First-principles data

SiH3F adsorbed on Mo(110) by optB88-vdW//rev-vdW-DF2 (remark: the same calculation in rev-vdW-DF2 missed its lab check on binding energies) → ΔG_ads (harmonic approximation, 200 °C, 10 Pa) -1.13 eV, ΔG_ads (harmonic approximation, 300 °C, 10 Pa) -0.88 eV, ΔG_ads (harmonic approximation, 400 °C, 10 Pa) -0.63 eV